Simulation summary

DFT-HSE06 run on Ga vacancy near the interface of Al2O3 on GaN(0001), 6.1 Å into the GaN from interface 1, the Ga face, (0001), of GaN against Al2O3, at a site bonded to 4 N (remark: one site in one model; a metastable level; the defect moves or rebonds away from this site; not converged with the cell's size; this method missed its lab check) finished: transition level above valence band of GaN (+3/0) = 1.02 eV